First-principles data

With DFT (r2SCAN), we obtain for SrPb(CN2)Cl2 in Cm a calculated least direct gap with spin-orbit coupling of 2.97 eV.
Calculations on TiNbZn2 in P4/mmm with DFT (r2SCAN) yield a field gradient Vzz (Ti) of 4.47 ×10²¹ V/m², a field gradient's asymmetry (Ti) of 0.06, a quadrupole coupling size (Ti) of 26.7 MHz, a highest NQR line (Ti) of 5.71 MHz, a field gradient Vzz (Nb) of 4.12 ×10²¹ V/m² and a field gradient's asymmetry (Nb) of 0.16.